formula & symmetry & method & remark & mixing enthalpy with respect to P6/mmm MnB2 and P6/mmm WB2 [meV per atom] \\
\hline
MnWB4 & Immm & PBEsol & doubtful: the cell and its end members may not have kept one structure & 20.85 \\
Mn3WB8 & Fmmm, #69 & PBEsol & doubtful: the cell and its end members may not have kept one structure & 21.99 \\